Computed values

With HSE06 on r2SCAN geometries, we obtain for an In atom (neighbours O at 2.15, 2.15, 2.16, 2.19, 2.25 and 2.27 Å; nearest metal Ga at 3.24 Å; 3.62 Å from the defect) at an O vacancy with one H 3.4 Å away (charge 0; as H on metal; the missing O was bonded to 3 In and 1 Ga; the metals nearest to the vacant site are In at 1.6 Å, Ga at 2.2 Å, In at 2.3 Å, In at 3.3 Å and Ga at 3.6 Å) in a-InGaO (In:Ga = 1:1) (remark: not checked against measurements; a learned potential made the glass; this method's Ga and In couplings were 30 to 70% too small in two measured radicals; the isotropic part lacks core polarization; this form is never the stable one in HSE06) an isotropic ¹¹⁵In hyperfine coupling of 29.8 MHz, a principal ¹¹⁵In hyperfine value (smallest in size) of 27.8 MHz, a principal ¹¹⁵In hyperfine value (middle in size) of 28.0 MHz and a principal ¹¹⁵In hyperfine value (largest in size) of 33.8 MHz. Calculations on an In atom (neighbours O at 2.11, 2.12, 2.14, 2.19, 2.24 and 2.38 Å; nearest metal In at 3.13 Å; 4.39 Å from the defect) at an O vacancy with one H 2.0 Å away (charge 0; as H on metal; the missing O was bonded to 3 In and 1 Zn; the metals nearest to the vacant site are In at 1.9 Å, Ga at 1.9 Å, In at 2.5 Å, In at 3.0 Å and Zn at 3.0 Å) in amorphous In-Ga-Zn oxide (In:Ga:Zn = 4:1:1) with DFT-r2SCAN (remark: not checked against measurements; a learned potential made the glass; the structure isn't a minimum in HSE06; it may ionize in a larger cell; this method's Ga and In couplings were 30 to 70% too small in two measured radicals; the isotropic part lacks core polarization; this form is never the stable one in HSE06) yield an isotropic ¹¹⁵In hyperfine coupling of 37.8 MHz, a principal ¹¹⁵In hyperfine value (smallest in size) of 37.1 MHz, a principal ¹¹⁵In hyperfine value (middle in size) of 37.4 MHz and a principal ¹¹⁵In hyperfine value (largest in size) of 39.0 MHz.